Crystal; Case; Functional; Remark; E_seg relative to the same defect in bulk Al3Sc (negative = bound) [eV]
diffusion of the interstitial O along the coincidence interface of Al3Sc(111) with Ru(0001); matched at 3:13 surface cells, rotated by 16.1°, Ru strained by 2.7% and 2.7%; RPBE; "the same calculation in r2SCAN missed its lab check; an idealized interface"; -0.47